Calculations on tetragonal intermetallic Sr2Pd(100) (space group I4/mcm) (film thickness 11.1 Å) with GGA-PBEsol yield a surface energy γ of 0.4 J m⁻².